DFT results

DFT-LDA gives Ce-substituted rutile TiO2 (3 Ce_Ti per 8-f.u. cell) (one special quasirandom structure, relaxed to zero stress, C2, a ≤ b in the ideal rutile setting) (remark: not checked against measurements) a lattice constant a of 4.781 Å, a lattice constant b of 4.781 Å, a lattice constant c of 3.152 Å, a volume per formula unit of 35.98 Å³ and a largest deviation of a cell angle from 90° of 2.9 degrees.
HSE06 hybrid DFT gives polar orthorhombic (Pca21) ZrO2 with In on 3.12% of the cation sites and Nb on 3.12% of the cation sites (stress-free, one quasi-random Zr30InNbO64 cell) (remark: not checked against measurements) a lattice constant a of 5.271 Å, a lattice constant b of 5.053 Å and a lattice constant c of 5.082 Å.
r2SCAN+rVV10 gives zb-Ga0.75Sc0.25N:La with La on 4.17% of cation sites (unstressed, disorder represented by a single Ga34Sc12La2N48 quasirandom cell) (remark: not checked against measurements) a lattice constant a of 4.627 Å.
DFT-LDA gives vacancy-compensated Er-doped Pca2₁ Hf0.5Zr0.5O2, Er on 6.25% of cation sites and vacancies on 1.56% of O sites ((111) film, +2% biaxial strain, one Hf15Zr15Er2O63 SQS) (remark: not checked against measurements) a lattice constant a of 5.242 Å, a lattice constant b of 5.053 Å and a lattice constant c of 5.075 Å.
DFT-LDA predicts that vacancy-compensated Ca-doped Pca2₁ HfO2, Ca on 3.12% of cation sites and vacancies on 1.56% of O sites ((001) film, -1% biaxial strain, one Hf31CaO63 SQS) (remark: not checked against measurements) has a lattice constant a of 5.133 Å, a lattice constant b of 4.931 Å and a lattice constant c of 5.052 Å.
DFT-LDA predicts that Ca/Ti co-doped zinc-blende AlN (25% Ca and 25% Ti, as fractions of cation sites) (unstressed, disorder represented by a single Al24Ca12Ti12N48 quasirandom cell) (remark: not checked against measurements) has a lattice constant a of 4.589 Å.
DFT (PBEsol) predicts that (Zn, Ti) co-doped layered hexagonal GaN with 25% Zn and 25% Ti on the cation sites, layers held flat (unstressed, disorder represented by a single Ga24Zn12Ti12N48 quasirandom cell) (remark: not checked against measurements) has a lattice constant a of 3.370 Å and a lattice constant c of 4.555 Å.
r2SCAN+rVV10 gives perovskite CaTiO3 with 2 Ca replaced by Y and 2 Ti by Al in a supercell of 8 formula units (single SQS, zero stress, space group P1, pseudocubic axes with a ≤ b ≤ c) (remark: not checked against measurements) a lattice constant a of 3.772 Å, a lattice constant b of 3.787 Å, a lattice constant c of 3.788 Å and a volume per formula unit of 54.10 Å³.
DFT (PBEsol) gives polar Pca2₁ HfO2 with cation-site fractions of 6.25% Lu and 6.25% Nb (unstressed, disorder represented by a single Hf28Lu2Nb2O64 quasirandom cell) (remark: not checked against measurements) a lattice constant a of 5.232 Å, a lattice constant b of 5.021 Å and a lattice constant c of 5.047 Å.
r2SCAN+rVV10 predicts that a (111)-stacked superlattice of perovskite-structured SrTiO3 and BaTiO3 (3 and 1 cation planes in turn, stress-free, space group Cm, pseudocubic axes a ≤ b ≤ c) (remark: not checked against measurements) has a lattice constant a of 3.923 Å, a lattice constant b of 3.924 Å, a lattice constant c of 3.926 Å, a volume per formula unit of 60.44 Å³, a mean bond angle at the anions that join octahedra of 175.3 degrees and a largest deviation of a cell angle from 90° of 0.1 degrees.
r2SCAN+rVV10 predicts that wurtzite AlN with La on 8.33% of the cation sites ((0001) film at +1% biaxial strain, one quasi-random Al44La4N48 cell) (remark: not checked against measurements) has a lattice constant a of 3.211 Å and a lattice constant c of 5.042 Å.
r2SCAN+rVV10 gives ZnO, layered hexagonal, buckling suppressed by constraint, Cd dopant on 25% of cation sites (unstressed, disorder represented by a single Zn36Cd12O48 quasirandom cell) (remark: not checked against measurements) a lattice constant a of 3.511 Å and a lattice constant c of 4.552 Å.
DFT-LDA predicts that vacancy-compensated Zn-doped Pca2₁ Hf0.5Zr0.5O2, Zn on 3.12% of cation sites and vacancies on 1.56% of O sites (unstressed, disorder represented by a single Zr16Hf15ZnO63 quasirandom cell) (remark: not checked against measurements) has a lattice constant a of 5.190 Å, a lattice constant b of 4.995 Å and a lattice constant c of 5.027 Å.
DFT-LDA predicts that In-doped wurtzite AlN with In on 33.3% of cation sites ((0001) film, -2% biaxial strain, one Al32In16N48 SQS) (remark: not checked against measurements) has a lattice constant a of 3.155 Å and a lattice constant c of 5.262 Å.
r2SCAN meta-GGA predicts that a random wurtzite Al0.5In0.5N alloy has a lattice constant a of 3.319 Å, a lattice constant c of 5.358 Å, a mean Al-N bond length of 1.922 Å and a mean In-N bond length of 2.143 Å.
r2SCAN+rVV10 predicts that rocksalt-structured AlN with substitutional Si (12.5% of cation sites) and charge-compensating cation vacancies (4.17% of cation sites) (unstressed, disorder represented by a single Al40Si6N48 quasirandom cell) (remark: not checked against measurements) has a lattice constant a of 4.013 Å.
DFT (PBEsol) gives wurtzite-type AlN with lanthanum on 25% of the cation sites, segregated to every second (0001) plane (Al36La12N48 supercell, cell shape and volume relaxed to zero stress) (remark: not checked against measurements) a lattice constant a of 3.310 Å and a lattice constant c of 5.370 Å.
DFT (PBEsol) gives vacancy-compensated La-doped Pca2₁ Hf0.5Zr0.5O2, La on 6.25% of cation sites and vacancies on 1.56% of O sites (unstressed, disorder represented by a single Hf15Zr15La2O63 quasirandom cell) (remark: not checked against measurements) a lattice constant a of 5.271 Å, a lattice constant b of 5.060 Å and a lattice constant c of 5.101 Å.
DFT-LDA predicts that zb-Al0.75Sc0.25N:In with In on 2.08% of cation sites (unstressed, disorder represented by a single Al35Sc12InN48 quasirandom cell) (remark: not checked against measurements) has a lattice constant a of 4.470 Å.
r2SCAN+rVV10 gives Ca/Ti co-doped zinc-blende AlN (16.7% Ca and 16.7% Ti, as fractions of cation sites) (unstressed, disorder represented by a single Al32Ca8Ti8N48 quasirandom cell) (remark: not checked against measurements) a lattice constant a of 4.540 Å.
HSE06 hybrid DFT predicts that orthorhombic Pca2_1 HfO2 with La and Gd on 6.25% and 6.25% of the cation sites and compensating V_O on 3.12% of the O sites (unstressed, disorder represented by a single Hf28La2Gd2O62 quasirandom cell) (remark: not checked against measurements; the polar phase is strongly distorted) has a lattice constant a of 5.257 Å, a lattice constant b of 5.108 Å and a lattice constant c of 5.150 Å.
DFT-LDA gives layered hexagonal (held flat) Ga0.75Sc0.25N with B on 4.17% of the cation sites (stress-free, one quasi-random Ga34Sc12B2N48 cell) (remark: not checked against measurements) a lattice constant a of 3.339 Å and a lattice constant c of 4.614 Å.
DFT-LDA gives layered hexagonal (held flat) GaN with La on 16.7% of the cation sites (stress-free, one quasi-random Ga40La8N48 cell) (remark: not checked against measurements) a lattice constant a of 3.423 Å and a lattice constant c of 4.905 Å.
r2SCAN meta-GGA predicts that Ga-doped wurtzite Al0.75Sc0.25N with Ga on 16.7% of cation sites ((0001) film, +1% biaxial strain, one Al28Sc12Ga8N48 SQS) (remark: not checked against measurements) has a lattice constant a of 3.264 Å and a lattice constant c of 5.015 Å.